First-principles data

Calculations on SiI$_{3}$ on the Si-precovered (7.3 atoms nm⁻²), Si-terminated tetragonal MoSi$_{2}$(112) surface (periodic surface cell of 1.24 square nanometres) with rev-vdW-DF2 (remark: this method missed its lab check on clean surfaces; the surface itself rearranges; the layer rearranges into a lower form than its reference; the search may have missed a lower arrangement of the layer) yield a ΔE$_{form}$ with HI, SiH$_{4}$ and H$_{2}$ gases as the energy reference of -3.39 eV and an adsorption energy relative to that on the clean surface (positive = destabilized) of 0.19 eV.
With r2SCAN+rVV10//rev-vdW-DF2, we obtain for SiF$_{3}$ on the Ru/Si-terminated CsCl-type RuSi(110) surface (remark: the same calculation in rev-vdW-DF2 missed its lab check) a ΔE$_{form}$ with HF, SiH$_{4}$ and H$_{2}$ gases as the energy reference of -5.19 eV.
With r2SCAN+rVV10//rev-vdW-DF2, we obtain for Ir(CH$_{2}$CHCH$_{2}$)$_{2}$(ads) on CH$_{3}$C-precovered Ir(111) with a CH$_{3}$C areal density of 3.7 × 10^14 cm⁻² (periodic surface cell of 1.61 square nanometres) (remark: the same calculation in rev-vdW-DF2 missed its lab check on clean surfaces) a formation energy relative to Ir(s), CH$_{4}$(g) and H$_{2}$(g) of 5.78 eV.
With r2SCAN meta-GGA, we obtain for interstitial hydrogen near the interface between amorphous Al$_{2}$O$_{3}$ and the underlying amorphous SiO$_{2}$ (2.1 Å from interface 1 in a-Al$_{2}$O$_{3}$, bonded to 1 O for q = +1 and to 2 Al for q = -1, E$_{F}$ at the VBM of a-Al$_{2}$O$_{3}$, relative to H$_{2}$ molecules) (remark: one site in one model; not checked against measurements) a defect formation energy in charge state 0 of 2.42 eV.